DFT results

formula & symmetry & theory & remark & result \\
\hline
Ce$_{2}$H$_{4}$Se (10-11) & R-3m, rhombohedral & DFT-r2SCAN & - & surface energy per unit area 0.69 J/m2 \\
YAlO$_{3}$ & Cmcm, orthorhombic & DFT-r2SCAN & - & total magnetic moment per atom 0.00 Bohr magnetons per atom \\
Ag$_{2}$InAlO$_{4}$ & Pbcn, orthorhombic & DFT-r2SCAN & - & calculated density 6.87 g/cm^3 \\
MgCo$_{2}$O$_{3}$ & Cmc2$_{1}$, orthorhombic & r2SCAN+U & - & cell volume per atom 11.9 Å³ per atom \\
Zr$_{4}$IrSi$_{4}$ (20-1) & C2/m, monoclinic & DFT-r2SCAN & - & work function φ 4.00 eV \\
CuFe$_{2}$GeC$_{2}$O$_{4}$F$_{12}$ & P-1, triclinic & r2SCAN+rVV10 & the magnetic order is undecided & highest magnetic moment on any atom 3.97 Bohr magnetons; magnetization 0.04 T; min(E$_{non}$-FM) − E$_{FM}$ -114 meV per magnetic atom \\
KVTe$_{2}$ & Cmcm, orthorhombic & DFT-r2SCAN & - & cell volume per atom 29.7 Å³ per atom \\
LaRh$_{2}$Ga$_{2}$ (101) & P4/nmm, tetragonal & DFT-r2SCAN & - & surface energy per unit area 1.42 J/m2 \\